Computed values

[PET-MAD-S 1.6 (machine-learned potential)] monoclinic SrZnSn2 (No. 11): E_form = -0.47 eV atom⁻¹
[r2SCAN meta-GGA] tetragonal Pt4Pd3Sb(100) surface (No. 139), film thickness 4.0 Å: density of states within about 0.2 eV of the Fermi energy = 1.158 states/eV per atom
[HSE06 hybrid DFT] tetragonal LaRh2P2(100) surface (No. 139), film thickness 4.1 Å (remark: doubtful: it includes the strain energy of another functional's geometry): surface energy = 1.58 J/m^2
[PBEsol+DMFT] orthorhombic InMnF3(100) surface (No. 40), film thickness 8.1 Å (remark: not the ground state): largest local d moment surviving at long times in the paramagnet = 4.912 μ_B, largest instantaneous d-electron local moment = 4.920 μ_B
[HSE06 hybrid DFT] CuNi3Sn2Sb (Cm), neutral Cu vacancy, 35-atom cell: density of states within about 0.4 eV of the Fermi energy = 0.322 states/eV per atom
[r2SCAN meta-GGA] CsCuF3 (P4/mbm), (100) surface, 6.4 Å film: electron affinity = 5.34 eV
[r2SCAN+rVV10] tetragonal TiAg2Al (No. 123): magnetization M = 0.30 μ_B/atom
[DFT (PBEsol)] trigonal TiSiC2(11-20) surface (No. 156), film thickness 6.5 Å: surface energy = 2.09 J/m^2
[r2SCAN meta-GGA] monoclinic ZrVSnSe6 (No. 8): density of states within about 0.2 eV of the Fermi energy = 0.396 states/eV per atom, spin polarization near the Fermi level = 61.13 %, highest spin moment of any atom = 1.441 μ_B
[BLYP] tetragonal IrCoNi2Al4 (No. 107), neutral Ni vacancy (14-fold site), 32-atom simulation cell, with respect to the elemental phases (remark: doubtful: it includes the strain energy of another functional's geometry): E_form = 0.44 eV
[r2SCAN meta-GGA] cubic Cs2AgIrCl6 (No. 225), neutral Cs vacancy, 30-atom supercell: net spin magnetic moment per cell = 1.002 μ_B, highest spin moment of any atom = 0.289 μ_B
[PBEsol+D3(BJ)] monoclinic Cs2SrSnGeSe4 (No. 8) (remark: doubtful): direction-averaged hole mass m_h (harmonic mean) = 0.523 m_0
[r2SCAN meta-GGA] trigonal Cu2AsCl(11-20) surface (No. 156), film thickness 8.3 Å: work function Φ = 5.46 eV
[HSE12s] orthorhombic CsCeCdSe3 (No. 63), substitutional Rb on the Cs site, on 1 of 6 sublattice sites (remark: doubtful): theoretical widest gap in the density of states around E_F = 3.091 eV, theoretical HOMO-LUMO gap = 3.091 eV [experiment: undoped CsCeCdSe3 (orthorhombic, Cmcm): band gap = 2.4 eV]
[r2SCAN+rVV10] antiferrodistortive strontium titanate, substitutional K on the Sr site, on 1 of 8 sublattice sites (remark: doubtful: the moment doesn't fit the electron count, so bands are partly filled on this k-mesh): net spin magnetic moment per cell = 0.567 μ_B, highest spin moment of any atom = 0.036 μ_B
[HSE06 hybrid DFT] orthorhombic ordered YGa0.75Al0.25 (No. 25), neutral Y antisite on the Ga site (site 3 of 3), 32-atom simulation cell, with respect to the elemental phases (remark: doubtful: it includes the strain energy of another functional's geometry): E_form = 3.06 eV
[r2SCAN meta-GGA] orthorhombic Ca4AuSnN2 (No. 38): density of states within about 0.2 eV of the Fermi energy = 0.227 states/eV per atom
[DFT (PBEsol)] tetragonal MgY4Te5(100) surface (No. 87), film thickness 9.6 Å: density of states within about 0.2 eV of the Fermi energy = 0.613 states/eV per atom
[HSE06 hybrid DFT] monoclinic Cu2Ga2Te3S (No. 5): E_onset (α = 10 μm⁻¹) = 2.247 eV, R at 589 nm = 33.43 %, real part of the complex refractive index at 589 nm = 3.715, k (589 nm) = 0.303, real part of the complex refractive index at 193 nm = 2.121, k (193 nm) = 2.185
[r2SCAN meta-GGA] TiRhP (P-62m), (10-10) surface, 16.2 Å film: work function Φ = 3.73 eV
[r2SCAN+rVV10] delta-manganese orthogermanate (remark: not the ground state): highest spin moment of any atom = 4.339 μ_B
[PET-OMat-S (machine-learned potential)] rhombohedral AuBi2Te(11-20) surface (No. 166), film thickness 8.3 Å: surface energy = 0.36 J/m^2
[DFT (PBEsol)] tetragonal Ti7Cu3Al4 (No. 99), substitutional Sn on the Al site (site 2 of 4), Sn doping level: 25%: density of states within about 0.4 eV of the Fermi energy = 0.994 states/eV per atom
[DFT (PBEsol)] tetragonal Nb4Ru4C3N (No. 107): bulk modulus B_0 = 301 GPa